Relaxed structures from a DFT study of an ordered monolayer of the thiol C7H8S (R-SH → RS* + ½ H2, R = benzyl) on bare Mo(110)

They can include metastable forms, forms that only their symmetry keeps from distorting, and reference structures, such as a clean host or a free molecule. Many lattices were held, and may come from another functional. Learned potentials proposed many of the starting structures, and made any amorphous part.

A slab (14 C, 14 H, 24 Mo and 2 S atoms), relaxed in rev-vdW-DF2 with the first 12 atoms held:
54
Lattice="-4.538 5.1342 0 -3.6304 -5.1342 0 0 0 30" pbc="T T F"
Mo -2.723 -3.851 1
Mo -6.353 -1.284 1
Mo -3.63 -1.284 1
Mo -0.908 -1.284 1
Mo -4.538 1.284 1
Mo -1.815 1.284 1
Mo -4.538 -2.567 3.223
Mo -1.815 -2.567 3.223
Mo -5.446 0 3.223
Mo -2.723 0 3.223
Mo 0 0 3.223
Mo -3.63 2.567 3.223
Mo -3.634 -1.276 5.445
Mo -4.529 1.278 5.445
Mo -1.828 1.292 5.385
Mo -6.345 -1.286 5.478
Mo -7.252 1.281 5.47
Mo -5.445 3.85 5.473
Mo -4.516 -2.61 7.586
Mo -2.757 0.023 7.61
Mo -0.043 0.028 7.591
Mo -6.286 2.534 7.641
Mo -5.474 0.034 7.699
Mo -3.595 2.542 7.689
S -3.252 -1.561 9.376
S -6.926 -0.924 9.498
H -0.765 -0.017 10.485
H -5.248 2.255 10.755
H -4.287 -0.079 10.867
C -4.351 4.839 10.963
H -5.489 -2.747 11.075
C -3.515 -0.828 11.106
H -2.577 -0.306 11.336
H -7.486 0.625 11.303
C -5.021 2.544 11.789
C -5.006 -2.637 12.053
C -4.522 3.832 12.054
C -3.938 -1.739 12.207
H -5.591 0.632 12.614
C -5.221 1.637 12.829
H -2.675 1.087 13.017
C -1.825 1.756 13.141
C -4.231 4.178 13.383
C -3.327 -1.626 13.465
H -2.467 -0.964 13.588
H -7.484 0.044 13.606
C -4.946 1.998 14.151
C -4.868 -3.233 14.399
C -4.45 3.274 14.424
C -3.794 -2.358 14.558
H -5.108 1.28 14.959
H -1.615 1.325 15.248
H -3.306 -2.248 15.529
H -4.219 3.567 15.452

A slab (14 C, 14 H, 24 Mo and 2 S atoms), relaxed in rev-vdW-DF2 with the first 12 atoms held:
54
Lattice="0 7.7012 0 -5.4456 0 0 0 0 30" pbc="T T F"
Mo -4.538 1.284 1
Mo -1.815 1.284 1
Mo -2.723 3.851 1
Mo 0 3.851 1
Mo -3.63 6.418 1
Mo -0.908 6.418 1
Mo -2.723 0 3.223
Mo 0 0 3.223
Mo -3.63 2.567 3.223
Mo -0.908 2.567 3.223
Mo -4.538 5.134 3.223
Mo -1.815 5.134 3.223
Mo -1.797 1.301 5.431
Mo -0.015 3.837 5.447
Mo -0.912 6.398 5.448
Mo -4.52 1.274 5.474
Mo -2.733 3.858 5.461
Mo -3.638 6.416 5.462
Mo -0.954 2.593 7.625
Mo -4.563 5.187 7.632
Mo -2.682 7.689 7.603
Mo -0.047 0.019 7.663
Mo -3.606 2.537 7.654
Mo -1.74 5.078 7.708
S -3.204 6.157 9.405
S -5.063 1.628 9.494
H -1.008 3.224 10.638
C -0.678 2.216 10.943
H -1.555 1.549 10.951
C -3.868 6.242 11.15
H -4.546 7.112 11.135
H -4.488 5.333 11.205
H -1.338 5.155 11.356
H -3.639 3.263 11.541
C -5.409 2.237 12.256
C -1.681 5.614 12.288
C -2.906 6.291 12.297
C -4.167 2.873 12.419
H -1.546 1.171 13.262
C -0.596 1.696 13.384
H -5.421 4.965 13.444
C -0.919 5.513 13.454
C -3.326 6.914 13.483
H -4.266 7.47 13.494
C -3.611 3.023 13.69
H -2.658 3.543 13.807
C -1.369 6.092 14.643
C -0.041 1.848 14.656
C -2.572 6.802 14.652
C -4.276 2.525 14.815
H -0.562 1.433 15.523
H -0.773 5.997 15.554
H -2.926 7.282 15.568
H -3.843 2.66 15.81

A slab (14 C, 14 H, 24 Mo and 2 S atoms), relaxed in rev-vdW-DF2 with the first 12 atoms held:
54
Lattice="5.4456 7.7012 0 -3.6304 2.5671 0 0 0 30" pbc="T T F"
Mo -1.815 1.284 1
Mo 0.908 1.284 1
Mo 0 3.851 1
Mo 2.723 3.851 1
Mo 1.815 6.418 1
Mo 4.538 6.418 1
Mo 0 0 3.223
Mo -0.908 2.567 3.223
Mo 1.815 2.567 3.223
Mo 0.908 5.134 3.223
Mo 3.63 5.134 3.223
Mo 2.723 7.701 3.223
Mo 2.704 3.849 5.438
Mo 3.636 8.966 5.44
Mo -2.722 3.846 5.461
Mo -0.004 3.855 5.463
Mo 1.812 6.418 5.462
Mo 0.913 8.984 5.465
Mo -0.016 0.045 7.64
Mo -0.86 2.554 7.632
Mo -1.788 5.15 7.631
Mo 0.958 5.131 7.639
Mo 3.602 5.174 7.629
Mo 2.729 7.733 7.634
S -0.518 4.105 9.481
S 1.311 8.588 9.48
H 0.956 1.767 10.516
H 2.247 6.628 10.507
C -1.709 4.113 11
H 1.726 4.279 11.035
C 1.719 7.464 10.996
H 4.36 8.193 11.027
H -1.689 3.06 11.316
H 0.72 7.131 11.312
C 2.002 3.857 12.007
C 3.872 8.31 12
C -1.417 5.041 12.124
C 2.498 8.047 12.119
H 0.245 1.135 13.028
H 1.89 5.746 13.037
C -0.827 0.966 13.12
C 2.09 4.679 13.128
C -1.056 4.523 13.379
C 1.89 8.213 13.374
H -0.872 3.452 13.478
H 0.819 8.03 13.475
C -1.433 1.08 14.374
C 2.403 4.145 14.381
C -0.973 5.346 14.501
C 2.64 8.565 14.496
H -0.83 1.341 15.249
H 2.446 4.8 15.256
H -0.707 4.914 15.47
H 2.146 8.671 15.466

A slab (14 C, 14 H, 28 Mo and 2 S atoms), relaxed in rev-vdW-DF2 with the first 14 atoms held:
58
Lattice="4.538 10.2683 0 -3.6304 2.5671 0 0 0 30" pbc="T T F"
Mo -1.815 1.284 1
Mo -2.723 3.851 1
Mo 0 3.851 1
Mo -0.908 6.418 1
Mo 1.815 6.418 1
Mo 0.908 8.985 1
Mo 3.63 8.985 1
Mo 0 0 3.223
Mo -0.908 2.567 3.223
Mo -1.815 5.134 3.223
Mo 0.908 5.134 3.223
Mo 0 7.701 3.223
Mo 2.723 7.701 3.223
Mo 1.815 10.268 3.223
Mo -0.909 6.434 5.399
Mo 3.614 8.97 5.433
Mo -1.803 1.308 5.452
Mo -2.722 3.847 5.461
Mo 0 3.851 5.496
Mo 1.811 6.407 5.476
Mo 0.912 8.986 5.454
Mo 0.922 5.118 7.594
Mo -1.806 5.173 7.61
Mo -0.03 7.7 7.644
Mo 2.709 7.692 7.63
Mo 4.517 10.24 7.593
Mo 1.792 10.28 7.624
Mo -0.92 2.575 7.755
S -2.52 3.72 9.39
S 1.35 8.721 9.441
H -1.434 6.187 10.736
H 3.363 8.593 10.797
C 2.335 8.28 11.04
H 2.282 7.185 11.095
H -0.973 3.424 11.185
C -2.062 3.572 11.235
H -2.551 2.651 11.582
C -2.014 6.053 11.657
H 2.986 10.738 11.932
C -2.432 4.768 12.041
H 1.605 5.586 12.117
C 1.772 8.978 12.219
C 1.281 4.594 12.435
C 2.214 10.268 12.55
H 0.405 7.389 12.751
C 0.773 8.386 13.007
C 0.456 2.059 13.224
H 0.127 1.064 13.534
C 0.556 4.443 13.619
C 1.691 10.935 13.657
H 2.064 11.93 13.915
C 0.149 3.167 14.015
C 0.24 9.059 14.107
H 0.295 5.316 14.223
C 0.7 10.336 14.44
H -0.543 8.585 14.705
H -0.419 3.035 14.94
H 0.28 10.866 15.297

A slab (14 C, 14 H, 28 Mo and 2 S atoms), relaxed in rev-vdW-DF2 with the first 14 atoms held:
58
Lattice="4.538 10.2683 0 -3.6304 2.5671 0 0 0 30" pbc="T T F"
Mo -1.815 1.284 1
Mo -2.723 3.851 1
Mo 0 3.851 1
Mo -0.908 6.418 1
Mo 1.815 6.418 1
Mo 0.908 8.985 1
Mo 3.63 8.985 1
Mo 0 0 3.223
Mo -0.908 2.567 3.223
Mo -1.815 5.134 3.223
Mo 0.908 5.134 3.223
Mo 0 7.701 3.223
Mo 2.723 7.701 3.223
Mo 1.815 10.268 3.223
Mo -0.908 6.436 5.399
Mo 3.613 8.968 5.431
Mo -1.802 1.311 5.454
Mo -2.722 3.847 5.463
Mo 0 3.849 5.5
Mo 1.812 6.407 5.476
Mo 0.912 8.987 5.453
Mo 0.922 5.12 7.594
Mo -1.8 5.172 7.603
Mo -0.029 7.701 7.643
Mo 2.706 7.694 7.632
Mo 4.517 10.236 7.587
Mo 1.791 10.283 7.622
Mo -0.915 2.574 7.775
S -2.565 3.751 9.381
S 1.349 8.726 9.439
H -1.528 6.219 10.701
H 3.346 8.641 10.818
H 2.286 7.219 11.116
C 2.322 8.314 11.052
H -1.064 3.429 11.205
C -2.15 3.604 11.232
H -2.668 2.697 11.575
C 1.534 3.526 11.629
C -2.509 4.811 12.03
H 2.95 10.773 11.958
H 1.523 5.63 12.069
C 1.734 9.01 12.22
C 1.207 4.64 12.401
C 2.169 10.3 12.563
H 0.355 7.422 12.722
C 0.721 8.417 12.989
C 0.396 2.111 13.223
H 0.074 1.118 13.548
C 0.496 4.498 13.595
C 1.628 10.965 13.663
H 1.996 11.959 13.93
C 0.097 3.226 14.008
C 0.17 9.087 14.081
H 0.24 5.377 14.193
C 0.625 10.362 14.427
H -0.625 8.612 14.663
H -0.46 3.102 14.941
H 0.189 10.889 15.279

A slab (14 C, 14 H, 28 Mo and 2 S atoms), relaxed in rev-vdW-DF2 with the first 14 atoms held:
58
Lattice="-9.076 2.5671 0 -0.9076 -5.1342 0 0 0 30" pbc="T T F"
Mo -2.723 -3.851 1
Mo -9.076 -1.284 1
Mo -6.353 -1.284 1
Mo -3.63 -1.284 1
Mo -0.908 -1.284 1
Mo -7.261 1.283 1
Mo -4.538 1.284 1
Mo -7.261 -2.567 3.223
Mo -4.538 -2.567 3.223
Mo -1.815 -2.567 3.223
Mo -8.168 0 3.223
Mo -5.446 0 3.223
Mo -2.723 0 3.223
Mo 0 0 3.223
Mo -5.448 -3.835 5.449
Mo -3.641 -1.283 5.449
Mo -0.914 -1.264 5.446
Mo -7.278 1.267 5.438
Mo -2.725 -3.845 5.462
Mo -9.078 -1.281 5.473
Mo -6.351 -1.294 5.461
Mo -4.541 -2.564 7.641
Mo -1.828 -2.543 7.638
Mo -8.206 0.044 7.593
Mo -5.45 0.012 7.613
Mo -2.734 0.008 7.63
Mo -9.041 2.555 7.635
Mo -7.292 -2.573 7.65
S -2.29 -4.158 9.444
S -5.959 -1.568 9.431
H -6.102 0.984 10.524
H -0.615 -0.765 10.924
H -4.563 -2.83 10.966
H -9.537 -1.883 11.045
C -1.5 -4.808 11.07
C -5.359 -2.099 11.178
C -6.32 1.395 11.514
H -4.932 -1.188 11.618
H -7.936 0.024 11.875
C -6.469 -2.663 11.996
H -2.912 -0.689 11.986
C -2.263 -4.357 12.259
C -7.359 0.863 12.275
C -2.564 0.148 12.599
H -0.875 -2.791 12.791
C -1.811 -3.293 13.052
C -6.771 -2.139 13.262
C -7.651 1.387 13.538
H -6.186 -1.302 13.65
C -3.296 0.566 13.708
C -7.803 -2.679 14.03
H -4.238 0.072 13.961
H -8.463 0.969 14.138
C -2.534 -2.883 14.173
C -3.733 -3.519 14.504
H -2.166 -2.056 14.785
H -8.025 -2.26 15.014
H -4.305 -3.195 15.376

A slab (14 C, 14 H, 28 Mo and 2 S atoms), relaxed in rev-vdW-DF2 with the first 14 atoms held:
58
Lattice="4.538 10.2683 0 -3.6304 2.5671 0 0 0 30" pbc="T T F"
Mo -1.815 1.284 1
Mo -2.723 3.851 1
Mo 0 3.851 1
Mo -0.908 6.418 1
Mo 1.815 6.418 1
Mo 0.908 8.985 1
Mo 3.63 8.985 1
Mo 0 0 3.223
Mo -0.908 2.567 3.223
Mo -1.815 5.134 3.223
Mo 0.908 5.134 3.223
Mo 0 7.701 3.223
Mo 2.723 7.701 3.223
Mo 1.815 10.268 3.223
Mo -2.725 3.856 5.434
Mo -0.92 6.418 5.444
Mo 1.817 6.417 5.436
Mo 2.701 11.552 5.449
Mo 0.001 3.845 5.48
Mo 0.911 8.979 5.465
Mo 3.631 8.994 5.477
Mo -0.046 0.043 7.612
Mo -0.855 2.582 7.598
Mo 0.937 5.114 7.596
Mo -0.02 7.743 7.617
Mo 2.718 7.686 7.601
Mo -1.768 5.13 7.745
Mo 1.78 10.301 7.786
H -0.229 2.94 9.467
S 1.399 8.34 9.536
C -0.498 5.086 9.617
H 0.655 5.124 9.598
C -1.056 3.734 9.651
S 0.97 11.69 9.696
C -1.118 6.053 10.498
H -0.772 7.088 10.46
H -1.329 1.268 10.645
C -1.895 3.34 10.763
C -2.19 1.906 10.901
H 1.532 6.411 11.048
H 3.097 7.303 10.95
C 2.014 7.397 11.108
C -2.035 5.663 11.461
C -2.381 4.3 11.632
H 1.96 11.905 11.895
H 1.164 3.851 12.127
H 3.285 9.54 12.139
C 1.67 8.131 12.356
H 0.603 1.437 12.465
C 2.441 9.233 12.761
H -0.015 6.875 12.866
C 0.586 7.741 13.159
C 2.139 9.922 13.935
H 2.756 10.772 14.241
C 0.28 8.435 14.331
C 1.054 9.528 14.724
H -0.569 8.12 14.942
H 0.813 10.072 15.64

A slab (7 C, 7 H, 16 Mo and 1 S atoms), relaxed in rev-vdW-DF2 with the first 8 atoms held:
31
Lattice="-5.4456 0 0 -0.9076 -5.1342 0 0 0 30" pbc="T T F"
Mo -5.446 -3.851 1
Mo -2.723 -3.851 1
Mo -3.63 -1.284 1
Mo -0.908 -1.284 1
Mo -4.538 -2.567 3.223
Mo -1.815 -2.567 3.223
Mo -2.723 0 3.223
Mo 0 0 3.223
Mo -3.624 -1.304 5.446
Mo -0.891 -1.269 5.44
Mo -5.447 -3.85 5.474
Mo -2.726 -3.844 5.46
Mo -4.604 -2.54 7.648
Mo -5.394 -0.047 7.604
Mo -2.702 -0.008 7.634
Mo -1.796 -2.556 7.652
S -3.169 -3.522 9.412
H -5.97 -4.008 10.233
H -4.056 -2.092 11.115
C -5.722 -4.467 11.197
C -3.612 -3.091 11.217
H -1.146 -0.553 11.246
H -2.65 -3.021 11.744
C -4.529 -4.092 11.837
C -0.233 -0.263 11.776
C -5.377 -0.822 13.021
C -4.228 -4.673 13.08
H -0.605 -1.554 13.474
H -3.301 -4.399 13.591
C -4.196 -0.454 13.672
H -3.951 -0.89 14.643

A slab (7 C, 7 H, 16 Mo and 1 S atoms), relaxed in rev-vdW-DF2 with the first 8 atoms held:
31
Lattice="3.6304 5.1342 0 -3.6304 2.5671 0 0 0 30" pbc="T T F"
Mo -1.815 1.284 1
Mo 0.908 1.284 1
Mo 0 3.851 1
Mo 2.723 3.851 1
Mo 0 0 3.223
Mo -0.908 2.567 3.223
Mo 1.815 2.567 3.223
Mo 0.908 5.134 3.223
Mo -0.908 6.409 5.381
Mo -1.81 1.287 5.487
Mo 0.904 1.286 5.461
Mo -0.002 3.848 5.487
Mo 0.906 5.139 7.59
Mo -1.783 5.165 7.581
Mo -0.004 7.671 7.571
Mo -0.899 2.559 7.8
S 0.792 1.331 9.371
H -0.619 6.574 10.447
H -0.799 1.577 11.135
C 0.27 1.336 11.219
C -0.03 6.544 11.371
H -0.208 4.408 11.565
H 0.815 2.17 11.687
C -3.123 2.599 11.896
C 0.19 5.325 12.011
C -2.378 2.536 13.084
C 0.919 5.275 13.204
H -1.952 3.455 13.5
H 1.095 4.319 13.704
C 1.442 6.453 13.743
H -1.612 1.287 14.67

A slab (7 C, 7 H, 16 Mo and 1 S atoms), relaxed in rev-vdW-DF2 with the first 8 atoms held:
31
Lattice="5.4456 0 0 -1.8152 5.1342 0 0 0 30" pbc="T T F"
Mo 0.908 1.284 1
Mo 3.63 1.284 1
Mo 0 3.851 1
Mo 2.723 3.851 1
Mo 0 0 3.223
Mo 2.723 0 3.223
Mo -0.908 2.567 3.223
Mo 1.815 2.567 3.223
Mo 2.736 3.841 5.408
Mo 0.903 1.287 5.455
Mo 3.633 1.28 5.48
Mo 0.004 3.851 5.48
Mo 4.459 2.627 7.644
Mo 0.958 5.099 7.576
Mo 1.837 2.554 7.664
Mo -1.797 5.119 7.666
S 0.427 1.622 9.423
H 4.084 1.906 11.042
C -0.283 2.099 11.139
H -0.093 3.179 11.214
H 2.559 4.83 12.095
C 0.371 1.295 12.199
H 1.964 2.712 12.52
C 5.293 0.048 12.574
C 1.552 1.743 12.814
C -1.336 4.412 13.55
C 2.187 0.969 13.785
H 3.689 3.448 13.844
C -0.163 4.867 14.157
H 3.107 1.323 14.256
H 0.333 4.259 14.917
